Calculated properties

With r2SCAN energies of spin-polarised determinants, we obtain for the SV⁰ defect in cubic SiC with C at the cap position and Ge at the side and back positions at a strain of (−2, +2, +2)% an E_singlet − E_triplet of 0.11 eV. With r2SCAN broken-symmetry total energies, we obtain for the NV⁻ center in diamond with 3.55% ¹³C under (−1.8, −1.8, −1.8)% strain an E_singlet − E_triplet of 0.30 eV. Calculations on neutral OV in zinc-blende SiC at a lattice strain of (+0.4, +0.4, 0)% with r2SCAN with broken-symmetry determinants yield an E_singlet − E_triplet of 0.21 eV.